Computed values

Q: What does DFT-r2SCAN give for Nb4Co5Bi5 (I-4)?
A: The rms vibrational amplitude of niobium along a single axis at T = 298 K is 0.064 Å, the rms vibrational amplitude of cobalt along a single axis at T = 298 K is 0.067 Å and the rms vibrational amplitude of bismuth along a single axis at T = 298 K is 0.069 Å.

Task: estimate the DFT-r2SCAN result for CuO$_4$Se (Pnma).
Answer: rms vibrational amplitude of copper along a single axis at T = 298 K 0.096 Å, rms vibrational amplitude of selenium along a single axis at T = 298 K 0.079 Å and rms vibrational amplitude of oxygen along a single axis at T = 298 K 0.106 Å

Q: What does DFT-r2SCAN give for Cu$_2$F$_8$Sn (C2/m)?
A: The rms vibrational amplitude of copper along a single axis at T = 298 K is 0.102 Å, the rms vibrational amplitude of tin along a single axis at T = 298 K is 0.093 Å and the rms vibrational amplitude of fluorine along a single axis at T = 298 K is 0.132 Å.

Task: estimate the r²SCAN+rVV10 result for La4N2Te3 (C2/m).
Answer: rms vibrational amplitude of lanthanum along a single axis at T = 298 K 0.092 Å, rms vibrational amplitude of nitrogen along a single axis at T = 298 K 0.096 Å and rms vibrational amplitude of tellurium along a single axis at T = 298 K 0.109 Å

Q: What does DFT-r2SCAN give for InN$_4$TaZn$_2$ (Pmn2$_1$)?
A: The rms vibrational amplitude of zinc along a single axis at T = 298 K is 0.079 Å, the rms vibrational amplitude of indium along a single axis at T = 298 K is 0.073 Å, the rms vibrational amplitude of tantalum along a single axis at T = 298 K is 0.059 Å and the rms vibrational amplitude of nitrogen along a single axis at T = 298 K is 0.075 Å.

Q: What does DFT-r2SCAN give for K$_2$O$_5$Te$_2$ (P2$_1$/c)?
A: The rms vibrational amplitude of potassium along a single axis at T = 298 K is 0.133 Å, the rms vibrational amplitude of tellurium along a single axis at T = 298 K is 0.103 Å and the rms vibrational amplitude of oxygen along a single axis at T = 298 K is 0.129 Å.

Task: estimate the DFT-r2SCAN result for orthorhombic perovskite CuO$_3$Se.
Answer: rms vibrational amplitude of copper along a single axis at T = 298 K 0.089 Å, rms vibrational amplitude of selenium along a single axis at T = 298 K 0.076 Å and rms vibrational amplitude of oxygen along a single axis at T = 298 K 0.094 Å

Task: estimate the DFT-r2SCAN result for OPb$_3$Zr$_5$ (P6$_3$/mcm).
Answer: rms vibrational amplitude of zirconium along a single axis at T = 298 K 0.080 Å, rms vibrational amplitude of lead along a single axis at T = 298 K 0.074 Å and rms vibrational amplitude of oxygen along a single axis at T = 298 K 0.106 Å